{"formula": "MgZn4CdO6", "sg": "P3m1", "case": "+0.8% biaxial strain in the (0001) plane", "xc": "PET-OMAD-S+D3(BJ) (machine-learned potential)", "energy relative to the unstrained structure [meV atom⁻¹]": 0.889, "half-trace of the in-plane stress tensor (compression negative) [GPa]": 1.392}
{"formula": "rhombohedral Cu₃Zn₂", "sg": "R-3m", "case": "(0001) in-plane biaxial strain of +4.5%, no out-of-plane cell relaxation", "xc": "DFT-PBE", "energy relative to the unstrained structure [meV atom⁻¹]": 34.54, "half-trace of the in-plane stress tensor (compression negative) [GPa]": 8.395}
{"formula": "tetragonal thallium tetrafluoroaluminate", "sg": "P4/mmm", "case": "uniaxial strain ∥ [001]: +3%", "xc": "RPBE", "energy relative to the unstrained structure [meV atom⁻¹]": 2.620, "uniaxial tensile stress (negative in compression) [GPa]": 1.773}
{"formula": "monoclinic In₂GeSiO₇", "sg": "Cm", "case": "uniaxial strain ∥ [100]: -1.5%", "xc": "SevenNet-l3i5+D3(BJ) (machine-learned potential)", "energy relative to the unstrained structure [meV atom⁻¹]": 0.907, "uniaxial tensile stress (negative in compression) [GPa]": -1.468}
{"formula": "orthorhombic CoNi₂Si₆", "sg": "Immm", "case": "under uniaxial strain of +2% in the [100] direction, other dimensions fixed", "xc": "GFN1-xTB (tight binding)", "energy relative to the unstrained structure [meV atom⁻¹]": 2.724, "uniaxial tensile stress (negative in compression) [GPa]": 2.850}
{"formula": "monoclinic CdHg₅S₆", "sg": "Pm", "case": "biaxial ε_∥ = -1.5%, (001) plane", "xc": "Stillinger-Weber (force field)", "energy relative to the unstrained structure [meV atom⁻¹]": 4.208, "half-trace of the in-plane stress tensor (compression negative) [GPa]": -1.819}
{"formula": "rhombohedral InGa₂AlO₆", "sg": "R3", "case": "under uniaxial strain of +2% in the [0001] direction, other dimensions fixed", "xc": "DFT-PBE", "energy relative to the unstrained structure [meV atom⁻¹]": 2.999, "uniaxial tensile stress (negative in compression) [GPa]": 5.499}
{"formula": "Ga4Al2Sb2PN3", "sg": "Pm", "case": "+1.6% uniaxial strain along [001]", "xc": "DFT-PBEsol", "remark": "doubtful", "energy relative to the unstrained structure [meV atom⁻¹]": 1.673}